DFT results

In-doped m-ZrO2 (P21/c), 6.25 cat% In, with 1.56% compensating O vacancies, ε_xx = ε_yy = -2% referred to the polar phase's (001) plane, this phase's own lowest-energy orientation, one SQS realization, Zr30In2O63; r2SCAN+rVV10; monoclinic angle β: 97.8 degrees; cell volume per cation: 34.17 Å3; mean biaxial stress (tension positive): -9.0 GPa
monoclinic (P21/c) Hf0.75Zr0.25O2 with Sr on 3.12% of the cation sites and compensating vacancies on 1.56% of the O sites, stress-free, one quasi-random Hf23Zr8SrO63 cell; r2SCAN+rVV10; monoclinic angle β: 99.1 degrees; cell volume per cation: 34.69 Å3
Y,Si-codoped m-HfO2 (P21/c), 12.5% Y and 6.25% Si per cation site, compensating V_O on 3.12% of O sites, fully relaxed, single Hf26Y4Si2O62 SQS; r2SCAN+rVV10; monoclinic angle β: 100.4 degrees; cell volume per cation: 34.85 Å3
Hf0.5Zr0.5O2 with the monoclinic P21/c structure and dual cation substitution by Gd (12.5%) and Ta (12.5%), fully relaxed, single Hf12Zr12Gd4Ta4O64 SQS; r2SCAN+rVV10; monoclinic angle β: 98.9 degrees; cell volume per cation: 35.02 Å3
Mn-doped m-HfO2 (P21/c), 6.25 cat% Mn, with 3.12% compensating O vacancies, fully relaxed, single Hf30Mn2O62 SQS; r2SCAN+rVV10; monoclinic angle β: 99.1 degrees; cell volume per cation: 34.28 Å3; total magnetic moment of the cell (spin only, ferromagnetic initialization): 10 μB
monoclinic (P21/c) Hf0.5Zr0.5O2 with Mg on 3.12% of the cation sites and compensating vacancies on 1.56% of the O sites, clamped to the polar phase's (001) plane at +1% biaxial strain, in its own lowest orientation, one quasi-random Zr16Hf15MgO63 cell; r2SCAN+rVV10; monoclinic angle β: 99.1 degrees; cell volume per cation: 34.77 Å3; mean biaxial stress (tension positive): 3.1 GPa
Cr-doped m-Hf0.5Zr0.5O2 (P21/c), 12.5 cat% Cr, with 3.12% compensating O vacancies, fully relaxed, single Hf14Zr14Cr4O62 SQS; r2SCAN+rVV10; monoclinic angle β: 98.6 degrees; cell volume per cation: 33.87 Å3; total magnetic moment of the cell (spin only, ferromagnetic initialization): 12 μB
ZrO2 with the monoclinic P21/c structure and dual cation substitution by Al (6.25%) and V (6.25%), fully relaxed, single Zr28Al2V2O64 SQS; r2SCAN+rVV10; monoclinic angle β: 98.4 degrees; cell volume per cation: 34.62 Å3
Ca-doped m-HfO2 (P21/c), 3.12 cat% Ca, with 1.56% compensating O vacancies, ε_xx = ε_yy = +1% referred to the polar phase's (001) plane, this phase's own lowest-energy orientation, one SQS realization, Hf31CaO63; r2SCAN+rVV10; monoclinic angle β: 99.0 degrees; cell volume per cation: 34.57 Å3; mean biaxial stress (tension positive): 3.3 GPa
Hf0.5Zr0.5O2 in the monoclinic P21/c phase, ε_xx = ε_yy = +2% referred to the polar phase's (101) plane, this phase's own lowest-energy orientation, one SQS realization, Hf16Zr16O64; r2SCAN+rVV10; monoclinic angle β: 94.6 degrees; cell volume per cation: 32.79 Å3; mean biaxial stress (tension positive): -10.9 GPa
monoclinic (P21/c) ZrO2 with Gd on 6.25% of the cation sites, Ge on 3.12% of the cation sites and compensating vacancies on 1.56% of the O sites, stress-free, one quasi-random Zr29Gd2GeO63 cell; r2SCAN+rVV10; monoclinic angle β: 99.3 degrees; cell volume per cation: 35.49 Å3
monoclinic (P21/c) Hf0.5Zr0.5O2 with Ga on 3.12% of the cation sites and F on 1.56% of the anion sites, stress-free, one quasi-random Zr16Hf15GaO63F cell; r2SCAN+rVV10; monoclinic angle β: 99.1 degrees; cell volume per cation: 34.64 Å3
Hf0.5Zr0.5O2 with the monoclinic P21/c structure and 3.12% cationic substitution by Ti, fully relaxed, single Zr16Hf15TiO64 SQS; r2SCAN+rVV10; monoclinic angle β: 99.2 degrees; cell volume per cation: 34.49 Å3
ZrO2 with the monoclinic P21/c structure and dual cation substitution by Y (3.12%) and Ta (3.12%), fully relaxed, single Zr30YTaO64 SQS; r2SCAN+rVV10; monoclinic angle β: 99.1 degrees; cell volume per cation: 35.06 Å3
Ag-doped m-ZrO2 (P21/c), 6.25 cat% Ag, with 4.69% compensating O vacancies, fully relaxed, single Zr30Ag2O61 SQS; r2SCAN+rVV10; monoclinic angle β: 99.2 degrees; cell volume per cation: 35.21 Å3
monoclinic (P21/c) ZrO2 with Lu on 12.5% of the cation sites and compensating vacancies on 3.12% of the O sites, stress-free, one quasi-random Zr28Lu4O62 cell; r2SCAN+rVV10; monoclinic angle β: 99.0 degrees; cell volume per cation: 35.41 Å3